Calculated properties

Compound, Space group, Case, Theory, Remark, Result
WNbCSi, Pmm2, on the lattice of WMoCSi, DFT-HSE06, -, calculated energy gap 0.00 eV
Pt2ReTi3, P4/mmm, -, DFT-HSE06, -, lowest ω_opt(Γ) (< 0 if imaginary) 75.76 1/cm
AlInScZr, I4/mmm, -, DFT-PBEsol, -, density of electronic states g(E) within roughly 0.4 eV on either side of the Fermi level 0.801 states/eV per atom; modulus of rigidity (Hill average) 51.08 GPa; E_Hill 129.3 GPa; ω_max(Γ) of the simulation cell 300.3 1/cm; enthalpy of mixing ΔH_mix from the P4/mmm end members Zr2InAl and Sc2InAl 19.74 meV/atom; ν (Hill average) 0.266
TlPdPt, C2/m, -, DFT-r2SCAN, -, formation energy from the elements -0.14 eV atom⁻¹
GaLuO3, R-3c, -, DFT-PBEsol, -, lowest ω_opt(Γ) (< 0 if imaginary) -145.0 1/cm; mean clamped-ion dielectric constant 4.668; orientationally averaged refractive index in the long-wavelength limit 2.160; birefringence (n_e − n_o) -0.068
LuSbI6, C2, "(001) plane strained biaxially by +2%, remaining dimensions unchanged", r²SCAN+D3(BJ), without LO-TO splitting, top zone-centre optical mode 157 1/cm
Sc3Ru2Au, P4/mmm, -, DFT-PBEsol, doubtful, Drude plasma energy ħω_p averaged over directions 4.455 eV; intraband plasma energy for polarisation parallel to the basal plane 4.319 eV
InScNa2Br6, R3, -, PET-MAD-S 1.6 (machine-learned potential), -, atomic volume 31.7 A^3/atom
Hg3Te2I2, I213, -, vdW-DF-cx, without LO-TO splitting, top zone-centre optical mode 176 1/cm
IrNaSe2, R-3m, -, DFT-PBEsol, -, "calculated direct gap E_g,dir 0.789 eV"
titanium monosulfide, P-6m2, "[1-100], [0001] shear strain component = +0.75%", DFT (LDA), -, density of electronic states g(E) within roughly 0.2 eV on either side of the Fermi level 0.196 states/eV per atom; average v_F 2.245 10⁵ m/s; strain energy 0.418 meV/atom; τ_shear 1.278 GPa
ZnBeGeSiAs4, I-4, -, DFT-HSE06, -, calculated energy gap 1.37 eV